Computed values

| Formula | Space group | Case | Method | Remark | Result |
|---|---|---|---|---|---|
| Hf3Ge2 | P4/mbm, tetragonal | r2SCAN structure | r2SCAN | - | ρλ along the a axis at constant λ 18.3 ×10⁻¹⁶ Ω m²; (ρ₀λ)_c, constant mean free path 13.0 ×10⁻¹⁶ Ω m²; ρλ (constant λ, from direction-averaged σ) 16.1 ×10⁻¹⁶ Ω m² |
| LuRu | Pm-3m | r2SCAN structure | r2SCAN | - | resistivity–mean free path product, constant-λ approximation 7.02 ×10⁻¹⁶ Ω m² |
| Heusler AlScCu2 | - | - | r²SCAN with spin–orbit coupling | not checked against measurements | resistivity–mean free path product, constant-λ approximation 12.4 ×10⁻¹⁶ Ω m² |
| PdTiGe | Pnma, orthorhombic | r2SCAN structure, axes b < a < c | HSE06 | its Fermi surface is small, so slight doping could change this greatly; this method found a gap on its coarse mesh, which may be false | ρλ along the a axis at constant λ 363 ×10⁻¹⁶ Ω m²; ρ₀λ product along b (constant mean free path approximation) 168 ×10⁻¹⁶ Ω m²; (ρ₀λ)_c, constant mean free path 259 ×10⁻¹⁶ Ω m²; ρλ (constant λ, from direction-averaged σ) 239 ×10⁻¹⁶ Ω m² |
| La2Au | Pnma | r2SCAN structure, axes b < a < c | r²SCAN with spin–orbit coupling | - | ρλ along the a axis at constant λ 19.9 ×10⁻¹⁶ Ω m²; ρ₀λ product along b (constant mean free path approximation) 16.5 ×10⁻¹⁶ Ω m²; (ρ₀λ)_c, constant mean free path 48.3 ×10⁻¹⁶ Ω m²; ρλ (constant λ, from direction-averaged σ) 22.8 ×10⁻¹⁶ Ω m² |
| Rh3YC | Pm-3m, cubic | r2SCAN structure | HSE06 | - | resistivity–mean free path product, constant-λ approximation 74.9 ×10⁻¹⁶ Ω m² |
| Ni12Ca2As7 | P-6, hexagonal | r2SCAN structure | r2SCAN | - | ρλ along the a axis at constant λ 29.1 ×10⁻¹⁶ Ω m²; (ρ₀λ)_c, constant mean free path 10.0 ×10⁻¹⁶ Ω m²; ρλ (constant λ, from direction-averaged σ) 17.8 ×10⁻¹⁶ Ω m² |
| CaPdSn | Pnma | r2SCAN structure, axes b < a < c | r²SCAN with spin–orbit coupling | - | ρλ along the a axis at constant λ 30.6 ×10⁻¹⁶ Ω m²; ρ₀λ product along b (constant mean free path approximation) 17.4 ×10⁻¹⁶ Ω m²; (ρ₀λ)_c, constant mean free path 18.2 ×10⁻¹⁶ Ω m²; ρλ (constant λ, from direction-averaged σ) 20.7 ×10⁻¹⁶ Ω m² |
| Lu4Ru7Ge6 | Im-3m | r2SCAN structure | r²SCAN with spin–orbit coupling | - | resistivity–mean free path product, constant-λ approximation 28.8 ×10⁻¹⁶ Ω m² |
| Zr3O | R32, rhombohedral | r2SCAN structure | LAK | - | ρλ along the a axis at constant λ 62.3 ×10⁻¹⁶ Ω m²; (ρ₀λ)_c, constant mean free path 29.2 ×10⁻¹⁶ Ω m²; ρλ (constant λ, from direction-averaged σ) 45.2 ×10⁻¹⁶ Ω m² |
| delta-Ni3Nb | - | r2SCAN structure, axes a < c < b | r2SCAN | - | ρλ along the a axis at constant λ 11.7 ×10⁻¹⁶ Ω m²; ρ₀λ product along b (constant mean free path approximation) 10.5 ×10⁻¹⁶ Ω m²; (ρ₀λ)_c, constant mean free path 23.1 ×10⁻¹⁶ Ω m²; ρλ (constant λ, from direction-averaged σ) 13.4 ×10⁻¹⁶ Ω m² |
| Sn5Ba | P6/mmm, hexagonal | r2SCAN structure | HSE06 | - | ρλ along the a axis at constant λ 9.90 ×10⁻¹⁶ Ω m²; (ρ₀λ)_c, constant mean free path 34.0 ×10⁻¹⁶ Ω m²; ρλ (constant λ, from direction-averaged σ) 13.0 ×10⁻¹⁶ Ω m² |
| Cu4MgY | F-43m, cubic | r2SCAN structure | r²SCAN with spin–orbit coupling | - | resistivity–mean free path product, constant-λ approximation 13.2 ×10⁻¹⁶ Ω m² |
| LiLuSn | P63mc | r2SCAN structure | HSE06 | this method found a gap on its coarse mesh, which may be false | ρλ along the a axis at constant λ 53.7 ×10⁻¹⁶ Ω m²; (ρ₀λ)_c, constant mean free path 67.3 ×10⁻¹⁶ Ω m²; ρλ (constant λ, from direction-averaged σ) 57.6 ×10⁻¹⁶ Ω m² |
| NbSe3 | P21/m, monoclinic | r2SCAN structure, axes b < a < c | PBEsol | without dispersion, so weakly bound layers or chains may lie too far apart | ρλ (constant λ, from direction-averaged σ) 66.9 ×10⁻¹⁶ Ω m² |
| Ca2Pd3Sb4 | I4/mmm | r2SCAN structure | PBEsol | - | ρλ along the a axis at constant λ 14.6 ×10⁻¹⁶ Ω m²; (ρ₀λ)_c, constant mean free path 63.8 ×10⁻¹⁶ Ω m²; ρλ (constant λ, from direction-averaged σ) 19.7 ×10⁻¹⁶ Ω m² |
| PtSbSe | P213, cubic | r2SCAN structure | PBEsol | - | resistivity–mean free path product, constant-λ approximation 20.5 ×10⁻¹⁶ Ω m² |
| Hf3Cu4Si2 | P-62m | r2SCAN structure | LAK | - | ρλ along the a axis at constant λ 27.2 ×10⁻¹⁶ Ω m²; (ρ₀λ)_c, constant mean free path 25.0 ×10⁻¹⁶ Ω m²; ρλ (constant λ, from direction-averaged σ) 26.4 ×10⁻¹⁶ Ω m² |
| B2 ZnSc | Pm-3m, cubic | r2SCAN structure | PBEsol | - | resistivity–mean free path product, constant-λ approximation 10.3 ×10⁻¹⁶ Ω m² |
| Ba3Cd2As4 | C2/m | r2SCAN structure, axes b < c < a | r²SCAN with spin–orbit coupling | without dispersion, so weakly bound layers or chains may lie too far apart; its Fermi surface is small, so slight doping could change this greatly; it has a gap, or nearly one, in some functional, so may be no metal | ρλ (constant λ, from direction-averaged σ) 302 ×10⁻¹⁶ Ω m² |
| Ni2MgP | Pnma, orthorhombic | r2SCAN structure, axes c < b < a | LAK | - | ρλ along the a axis at constant λ 41.8 ×10⁻¹⁶ Ω m²; ρ₀λ product along b (constant mean free path approximation) 22.8 ×10⁻¹⁶ Ω m²; (ρ₀λ)_c, constant mean free path 19.1 ×10⁻¹⁶ Ω m²; ρλ (constant λ, from direction-averaged σ) 25.0 ×10⁻¹⁶ Ω m² |
| HfSiTe | P4/nmm | r2SCAN structure | HSE06 | without dispersion, so weakly bound layers or chains may lie too far apart | ρλ along the a axis at constant λ 19.7 ×10⁻¹⁶ Ω m²; (ρ₀λ)_c, constant mean free path 280 ×10⁻¹⁶ Ω m²; ρλ (constant λ, from direction-averaged σ) 28.6 ×10⁻¹⁶ Ω m² |
| La4C2Br5 | Immm, orthorhombic | r2SCAN structure, axes a < b < c | PBEsol | without dispersion, so weakly bound layers or chains may lie too far apart | ρλ along the a axis at constant λ 27.7 ×10⁻¹⁶ Ω m²; ρ₀λ product along b (constant mean free path approximation) 241 ×10⁻¹⁶ Ω m²; (ρ₀λ)_c, constant mean free path 2110 ×10⁻¹⁶ Ω m²; ρλ (constant λ, from direction-averaged σ) 73.7 ×10⁻¹⁶ Ω m² |
| NiAs-type BiNi | - | r2SCAN structure | r2SCAN | - | ρλ along the a axis at constant λ 8.44 ×10⁻¹⁶ Ω m²; (ρ₀λ)_c, constant mean free path 10.6 ×10⁻¹⁶ Ω m²; ρλ (constant λ, from direction-averaged σ) 9.05 ×10⁻¹⁶ Ω m² |
| CsCl-type GaIr | Pm-3m, cubic | r2SCAN structure | r²SCAN with spin–orbit coupling | - | resistivity–mean free path product, constant-λ approximation 18.5 ×10⁻¹⁶ Ω m² |
| T′-La2PdO4 | I4/mmm | r2SCAN structure | r2SCAN | it has a gap, or nearly one, in some functional, so may be no metal | ρλ along the a axis at constant λ 29.6 ×10⁻¹⁶ Ω m²; (ρ₀λ)_c, constant mean free path 7310 ×10⁻¹⁶ Ω m²; ρλ (constant λ, from direction-averaged σ) 44.4 ×10⁻¹⁶ Ω m² |
| BePd2 | I4/mmm, tetragonal | r2SCAN structure | r²SCAN with spin–orbit coupling | - | ρλ along the a axis at constant λ 8.73 ×10⁻¹⁶ Ω m²; (ρ₀λ)_c, constant mean free path 10.1 ×10⁻¹⁶ Ω m²; ρλ (constant λ, from direction-averaged σ) 9.14 ×10⁻¹⁶ Ω m² |
| Ta5Sb4 | I4/m, tetragonal | r2SCAN structure | r²SCAN with spin–orbit coupling | - | ρλ along the a axis at constant λ 35.8 ×10⁻¹⁶ Ω m²; (ρ₀λ)_c, constant mean free path 24.0 ×10⁻¹⁶ Ω m²; ρλ (constant λ, from direction-averaged σ) 30.8 ×10⁻¹⁶ Ω m² |
| Heusler Pd2LiGe | Fm-3m, cubic | r2SCAN structure | HSE06 | the lattice has imaginary phonons at 295 K in one or more functionals | resistivity–mean free path product, constant-λ approximation 7.83 ×10⁻¹⁶ Ω m² |
| SnLa | Cmcm, orthorhombic | r2SCAN structure, axes c < a < b | PBEsol | - | ρλ along the a axis at constant λ 78.4 ×10⁻¹⁶ Ω m²; ρ₀λ product along b (constant mean free path approximation) 32.7 ×10⁻¹⁶ Ω m²; (ρ₀λ)_c, constant mean free path 11.2 ×10⁻¹⁶ Ω m²; ρλ (constant λ, from direction-averaged σ) 22.6 ×10⁻¹⁶ Ω m² |
| Bi3CuZr5 | P63/mcm, hexagonal | r2SCAN structure | r2SCAN | - | ρλ along the a axis at constant λ 42.2 ×10⁻¹⁶ Ω m²; (ρ₀λ)_c, constant mean free path 13.2 ×10⁻¹⁶ Ω m²; ρλ (constant λ, from direction-averaged σ) 24.3 ×10⁻¹⁶ Ω m² |
| Cd2PtBa | Cmcm, orthorhombic | r2SCAN structure, axes a < c < b | LAK | - | ρλ along the a axis at constant λ 14.8 ×10⁻¹⁶ Ω m²; ρ₀λ product along b (constant mean free path approximation) 29.9 ×10⁻¹⁶ Ω m²; (ρ₀λ)_c, constant mean free path 19.3 ×10⁻¹⁶ Ω m²; ρλ (constant λ, from direction-averaged σ) 19.7 ×10⁻¹⁶ Ω m² |